DFT results

With transition-state theory on rev-vdW-DF2//r²SCAN+rVV10 (no better than guessing on published processes), we obtain for the initial uptake of Si(NCO)4 with no inhibitor on bare Cu(111) versus amorphous SiO2 with 4.1 OH per nm² (precursor at 10 Pa) (remark: this method missed its lab check on sticking probabilities; first steps on ideal surfaces, not a film's selectivity; one patch of a glass that a learned potential made; the limits are for a further step that takes 1 s or no time; the reference surface relaxed to a lower form; the slab has a lower form; this approach missed its lab check on selectivity; uptake on Cu(111) may be too high) a lower limit of log10 of the uptake rate on Cu(111) over that on SiO2 (250 °C) of -4.2, a lower limit of log10 of the uptake rate on Cu(111) over that on SiO2 (350 °C) of -5.2, a upper limit of log10 of the uptake rate on Cu(111) over that on SiO2 (250 °C) of -1.8 and a upper limit of log10 of the uptake rate on Cu(111) over that on SiO2 (350 °C) of -1.3.